## La3RhPt2In3 (P31m), neutral In interstitial, 27-atom cell
r2SCAN results
remark: doubtful: a label or description may not fit the structure that was computed
largest displacement magnitude among host-lattice atoms: 2.556 Å

## hexagonal rubidium potassium arsenide Rb₂KAs (P6₃/mmc)
HSE06 results
calculated widest DOS gap near the Fermi level E_F: 0.500 eV
calculated gap between the highest occupied and lowest unoccupied levels: 0.500 eV

## Hg2ZnO3 (Cmc21), (100) surface, 15.8 Å film
r2SCAN results
surface energy σ: 0.55 J m⁻²

## monoclinic strontium copper nickel fluoride SrCuNiF₆ (C2)
r2SCAN results
maximum local spin moment: 1.756 μ_B

## monoclinic Au-Cu-In compound Au₃CuIn (P2₁/c), (001) face, d_slab = 16.6 Å
HISS results
remark: doubtful
electronic density of states near the Fermi level (within about 0.2 eV): 0.214 states/eV per atom

## tetragonal iridium copper oxide IrCuO₄ (I4₁md)
MACE-MPA-0 (machine-learned potential) results
isotropic shear modulus μ (Hill approximation): 32.56 GPa
VRH Young's modulus: 91.98 GPa
C11: 314.7 GPa
C12: 67.30 GPa
C13: 131.2 GPa
C33: 291.4 GPa

## tetragonal scandium monotelluride (ScTe) (P4/nmm)
r2SCAN results
ΔE_f: -1.30 eV atom⁻¹

## hexagonal Sr-Mg-Au compound SrMg₆Au₄ (P6̄m2), neutral gold vacancy (V_Au) (9-fold site), 33-atom supercell, referenced to the pure elements
HSE06 results
remark: doubtful: it includes the strain energy of another functional's geometry
energy of formation: 1.98 eV

## rhombohedral rubidium potassium copper phosphide Rb₃K₂CuP₂ (R3̄m)
r2SCAN results
remark: doubtful
hole effective mass (harmonic mean over directions): 1.576 mₑ

## tetragonal Hf-Rh-Cu compound Hf₅Rh₄Cu (P4/mmm), (110) face, d_slab = 9.2 Å
PBEsol results
workfunction: 4.05 eV

## tetragonal Au-Ag-Sn compound Au₂AgSn (P4/mmm), neutral gold-on-silver antisite defect (Au_Ag), 32-atom simulation cell
vdW-DF-cx results
electronic density of states near the Fermi level (within about 0.4 eV): 0.296 states/eV per atom

## hexagonal Ti₄GaC₂S (P6̄m2), substitutional zinc on the gallium site (Zn_Ga), 1 out of 4
r2SCAN+SOC results
electronic density of states near the Fermi level (within about 0.4 eV): 0.356 states/eV per atom

## monoclinic titanium tantalum oxide TiTaO₄ (P2₁/c)
MACE-MPA-0 (machine-learned potential) results
remark: without LO-TO splitting
ω_max(Γ): 662 cm⁻¹

## Y8InSe4 (I4/m)
PBEsol results
remark: without LO-TO splitting
ω_max(Γ): 239 cm⁻¹

## Mg2Pd4Sn3 (C2/m), (001) surface, 9.1 Å film
PBEsol results
surface energy σ: 0.88 J m⁻²

## trigonal Ta₂CN (P3m1)
r2SCAN results
calculated energy band gap: 0.00 eV

## Ni2SnAs (Pmmn), (001) surface, 19.5 Å film
mBEEF results
electronic density of states near the Fermi level (within about 0.2 eV): 0.568 states/eV per atom

## tetragonal Ru-Al compound RuAl₈ (I4/mmm), (101) face, d_slab = 14.2 Å
r2SCAN-L results
workfunction: 4.23 eV

## trigonal ordered Ba₀.₅Sr₀.₅PdP (P3̄m1), (112̄0) face, d_slab = 6.2 Å
mBEEF results
electronic density of states near the Fermi level (within about 0.2 eV): 0.738 states/eV per atom

## tetragonal Ti-V compound TiV₂ (I4/mmm), (110) face, d_slab = 8.6 Å
HSEsol results
workfunction: 4.80 eV

## tetragonal Ru-Co-Al compound Ru₂CoAl₃ (P4/nmm), (100) face, d_slab = 4.1 Å
HSE06 results
remark: doubtful
workfunction: 4.58 eV

## orthorhombic Ga₅As₃Te₃ (Pmm2), neutral gallium vacancy (V_Ga) (next to 3 As and 1 Te), 66-atom supercell, referenced to the pure elements
r2SCAN results
energy of formation: 2.24 eV

## monoclinic scandium nickel fluoride ScNiF₅ (C2/c)
PBEsol results
remark: not the ground state
maximum local spin moment: 1.687 μ_B

## tetragonal Rb₂PoBr₆ (I4/m)
SCAN+rVV10 results
calculated widest DOS gap near the Fermi level E_F: 2.742 eV
calculated gap between the highest occupied and lowest unoccupied levels: 2.742 eV